Computed values

## Ag4S3O3 (#1), +2% biaxial strain in the (100) plane, other dimensions held
LDA results
remark: doubtful: the gap is so narrow that the bands may be crossed or inverted
calculated Eg^dir: 0.105 eV

## CuNiY2 (#38)
GGA-PBEsol results
lowest zone-center optical phonon frequency (negative if imaginary): 125.9 cm^-1
EPC constant λ: 0.279
mean free path le of conduction electrons at 300 K: 6.914 nm

## In3AlNSb3 (Amm2)
GGA-PBEsol results
E_form: 0.11 eV per atom

## SnCaAg2Se4 (#121)
HISS results
calculated Eg^dir: 2.039 eV
harmonic average of the effective mass of holes over crystal directions: 0.449 m_0

## NbAu (P4/mmm)
GGA-PBEsol results
DOS near EF (about ±0.2 eV): 0.874 states/eV per atom
average electron speed at the Fermi level: 5.280 10⁵ m/s
Hill-averaged shear modulus GH: 72.65 GPa
aggregate Young's modulus Y (VRH): 194.3 GPa
elastic stiffness coefficient c11: 271.5 GPa
elastic stiffness coefficient c12: 126.7 GPa

## SnGeSi4 (#156), at 2 GPa
HSE06 results
calculated band gap: 0.62 eV

## LiSeO3F (#12)
r²SCAN+D3(BJ) results
remark: doubtful: two programs disagree under rVV10
cell parameter along the c axis: 4.720 Å

## Al3ZnY3Si2 (#189)
r²SCAN results
average volume per atom: 19.5 Å³ per atom